Computed values

compound, space group, functional, remark, mixing energy relative to LiSc2NbN4 and NaSc2NbN4 in the Fmm2 structure [meV/atom]
NaLi2Sc6Nb3N12, Fmm2, sX-LDA, doubtful: it includes the strain energy of another functional's geometry, -0.292